DFT results

## ZnInGaO$_4$ (space group R3m, #160), antimony incorporated on the zinc sublattice
r2SCAN with HSE06 band edges results
remark: a charge may not be stable; the host's gap may be too narrow
(2+/1+) defect level above the top of the valence band: 2.21 eV
(2+/1+) defect level below the bottom of the conduction band: 0.82 eV

## zinc-blende SiGe (space group F-43m, #216), interstitial manganese atom, chemically ordered alloy, total spin moment of 5 μ_B in the +2 charge state and 4 μ_B in the +1 charge state
r²SCAN results
remark: this method missed its lab check
(2+/1+) defect level above the top of the valence band: 0.05 eV
(2+/1+) defect level below the bottom of the conduction band: 0.72 eV

## (Fe_WV_S) pair in suspended monolayer 2H-WS$_2$
rev-vdW-DF2 results
remark: its spin or shape changed in this method; such values missed their lab check
(1+/0) defect level above the top of the valence band: 0.02 eV
(1+/0) defect level below the bottom of the conduction band: 1.84 eV
vacuum-referenced (+1/0) charge transition level: -5.91 eV

## C (space group Fd-3m), F on C's site
HSE06 results
remark: the host's gap may be too narrow
(1+/0) defect level above the top of the valence band: 1.18 eV
(1+/0) defect level below the bottom of the conduction band: 4.11 eV
(0/1-) defect level above the top of the valence band: 3.50 eV
(0/1-) defect level below the bottom of the conduction band: 1.80 eV

## HfZrO$_4$ (space group P-1, #2), gallium incorporated on the zirconium sublattice, ordered alloy
G0W0 from r2SCAN + r2SCAN relaxation energies results
remark: a charge may not be stable; the carriers may be the host's own; the host's gap may be too narrow; a doubtful quasiparticle; not converged with the cell's size; not checked against measurements
(2-/3-) defect level above the top of the valence band: 5.60 eV

## alpha-quartz SiO$_2$, interstitial carbon atom, N↑ − N↓ equivalent to 1 μB at q = +1 and 0 μB at q = 0
DD-r2SCAN results
remark: one charge is never the lowest (negative U); the same atoms are lower as another defect
(1+/0) defect level above the top of the valence band: 4.25 eV
(1+/0) defect level below the bottom of the conduction band: 6.33 eV

## beta-Si$_3$N$_4$, antimony incorporated on the silicon sublattice
r2SCAN with HSE06 band edges results
remark: a charge may not be stable; the host's gap may be too narrow; this method missed its lab check
(1-/2-) defect level above the top of the valence band: 5.07 eV
(1-/2-) defect level below the bottom of the conduction band: 0.70 eV

## bixbyite In$_2$O$_3$ (space group Ia-3, #206), beryllium incorporated on the indium sublattice, In site in a shell of 6 O, mean radius 2.19 Å, charge states 0 and -1 with net moments of 1 μB and 0 μB respectively
HSE06 results
remark: the same atoms are lower as another defect
(0/1-) defect level above the top of the valence band: 1.14 eV
(0/1-) defect level below the bottom of the conduction band: 1.46 eV

## zinc-blende SiC, strontium incorporated on the carbon sublattice
DD-RSH-CAM results
remark: not converged with the cell's size; a charge may not be stable
(3+/2+) defect level above the top of the valence band: 1.05 eV
(3+/2+) defect level below the bottom of the conduction band: 1.39 eV

## Sn-site Mg in free-standing 1T-SnS$_2$ single layer
HSE06 results
remark: the same atoms are lower as another defect; such values missed their lab check
(1+/0) defect level above the top of the valence band: 0.51 eV
(1+/0) defect level below the bottom of the conduction band: 2.01 eV
vacuum-referenced (+1/0) charge transition level: -6.93 eV

## YAl3N4 (space group Cm), interstitial Co, an ordered alloy
r2SCAN with HSE06 band edges results
remark: a lower state may be missing; less sure for a partly filled d or f shell; a charge may not be stable; the host's gap may be too narrow
(2+/1+) defect level above the top of the valence band: 1.37 eV
(2+/1+) defect level below the bottom of the conduction band: 2.34 eV

## added Mn atom in a-SiO$_2$, average of the lowest-energy sites of the cells
r²SCAN results
remark: not checked against measurements; a learned potential made the glass; inside a band
(3+/2+) defect level above the top of the valence band: -1.34 eV

## Si$_2$ON$_2$ (space group Cmc2$_1$, #36), arsenic incorporated on the nitrogen sublattice
DD-RSH-CAM results
remark: the host's gap may be too wide
(2+/1+) defect level above the top of the valence band: 1.39 eV
(2+/1+) defect level below the bottom of the conduction band: 6.72 eV
(1+/0) defect level above the top of the valence band: 1.91 eV
(1+/0) defect level below the bottom of the conduction band: 6.20 eV
(0/2-) defect level above the top of the valence band: 6.65 eV
(0/2-) defect level below the bottom of the conduction band: 1.46 eV

## monoclinic HfO$_2$, phosphorus incorporated on the hafnium sublattice, N↑ − N↓ equivalent to 1 μB at q = 0 and 0 μB at q = -1
r²SCAN results
remark: one charge is never the lowest (negative U); this method missed its lab check
(0/1-) defect level above the top of the valence band: 2.01 eV
(0/1-) defect level below the bottom of the conduction band: 2.58 eV

## diamond-cubic Ge (space group Fd-3m, #227), interstitial sodium atom
DD-RSH-CAM + a hydrogenic model with r2SCAN's band mass results
remark: an unsure finite-size correction; a lower state may be missing; spin-orbit coupling matters here, and is left out; too shallow, from the light mass at Γ; this method missed its lab check
(1+/0) defect level above the top of the valence band: 0.71 eV
(1+/0) defect level below the bottom of the conduction band: 0.00 eV

## hexagonal GaN, interstitial phosphorus atom
r2SCAN with HSE06 band edges results
remark: a lower state may be missing; an unsure finite-size correction; the host's gap may be too narrow
(3+/1+) defect level above the top of the valence band: 1.51 eV
(3+/1+) defect level below the bottom of the conduction band: 1.70 eV

## Cu2O (space group Pn-3m), Si on O's site
HSE06 results
remark: spin-orbit coupling matters here, and is left out
(1+/0) defect level above the top of the valence band: 0.61 eV
(1+/0) defect level below the bottom of the conduction band: 1.42 eV
(0/1-) defect level above the top of the valence band: 0.93 eV
(0/1-) defect level below the bottom of the conduction band: 1.10 eV
(1-/2-) defect level above the top of the valence band: 1.56 eV
(1-/2-) defect level below the bottom of the conduction band: 0.48 eV

## CuAu-ordered GaAlAs$_2$, sodium incorporated on the aluminum sublattice, ordered alloy
DD-RSH-CAM results
remark: may be too deep
(0/1-) defect level above the top of the valence band: 0.46 eV
(0/1-) defect level below the bottom of the conduction band: 1.57 eV
(1-/2-) defect level above the top of the valence band: 0.76 eV
(1-/2-) defect level below the bottom of the conduction band: 1.27 eV

## wurtzite BeO (space group P6$_3$mc, #186), interstitial nickel atom
r2SCAN with HSE06 band edges results
remark: a lower state may be missing; less sure for a partly filled d or f shell; an unsure finite-size correction; the carriers may be the host's own; a charge may not be stable; the host's gap may be too narrow
(3+/2+) defect level above the top of the valence band: 0.60 eV
(3+/2+) defect level below the bottom of the conduction band: 8.96 eV

## fluorite CeO$_2$, magnesium incorporated on the cerium sublattice
G0W0 from r2SCAN + r2SCAN relaxation energies results
remark: r2SCAN misplaces the host's 4f levels; the host's gap may be too narrow; the carriers probably lie mostly on the host's atoms; not converged with the cell's size; not checked against measurements
(1+/0) defect level above the top of the valence band: 0.97 eV

## B-Ta2O5 (space group C2/c), C on Ta's site
HSE06 results
remark: the host's gap is unsure; not checked against measurements
(3+/2+) defect level above the top of the valence band: 1.13 eV
(3+/2+) defect level below the bottom of the conduction band: 3.63 eV

## wurtzite AlN (space group P63mc), Hf on Al's site next to a vacancy of Al, in its lowest form at each charge
HSE06 results
remark: not checked against measurements
(1-/2-) defect level above the top of the valence band: 2.46 eV
linear pressure coefficient of ε(-1/-2) − E$_{VBM}$: 3 meV/GPa
∂(E$_{CBM}$ − ε(-1/-2))/∂P: 40 meV/GPa

## rutile TiO$_2$ (space group P4$_2$/mnm, #136), germanium incorporated on the titanium sublattice
DD-RSH-CAM results
remark: a charge may not be stable
(2+/1+) defect level above the top of the valence band: 0.62 eV
(2+/1+) defect level below the bottom of the conduction band: 3.45 eV
(1+/0) defect level above the top of the valence band: 0.83 eV
(1+/0) defect level below the bottom of the conduction band: 3.24 eV

## hexagonal BN, interstitial carbon atom
DD-RSH-CAM results
remark: a lower state may be missing; this method missed its lab check
(1-/2-) defect level above the top of the valence band: 4.67 eV
(1-/2-) defect level below the bottom of the conduction band: 2.06 eV